First-principles data

## (2×1)-reconstructed Si(100) surface with each dimer atom capped by a single H, loss peak (mostly the Si-H stretch of SiH bonded to three Si) in the infrared difference spectrum (after less before, reacting groups only, field normal to the surface, 20 cm-1 line width) of the step Si-H* + HfBr4 → Si-HfBr3* + HBr, A_cell = 1.2 nm²
r2SCAN+rVV10 results
remark: not checked against measurements; this method's intensities are noisy on Si and Ge, and weak ones by twofold or more; the product may have lower forms
loss of infrared intensity per cell, expressed as that of a single line of equal height: 36 km/mol